crystal & space group & case & theory & volume [Å³ per atom] \\
\hline
ordered Mg$_{0.25}$Cd$_{0.75}$S$_{0.5}$Se$_{0.5}$ & R$\bar{3}$m & - & DFT-r2SCAN & 21.0 \\
La2Co4InGa3 & P-4m2 & +1% uniaxial strain along [001] & DFT-PBEsol & 17.3 \\